First-principles data

An In atom (neighbours O at 2.10, 2.10, 2.19, 2.21, 2.22 and 2.35 Å; nearest metal In at 3.23 Å; 4.65 Å from the defect) at an O vacancy holding one H (charge 0; as H on metal; the missing O was bonded to 2 In and 1 Zn; nearest metals In at 1.9 Å, In at 2.3 Å, Zn at 2.4 Å, In at 3.2 Å and Zn at 3.3 Å) in amorphous InGaZnO$_4$ with a low mass density of 5.53 g cm⁻³ was studied in LAK on r2SCAN geometries (remark: a learned potential made the glass; this form is never the stable one in HSE06), where its l = 0 component of the spin population in the atom's PAW augmentation sphere equals 0.002 electrons, its p-projected spin density integrated over the atomic PAW sphere equals 0.000 electrons and its d-projected spin population within the atomic PAW sphere equals 0.001 electrons.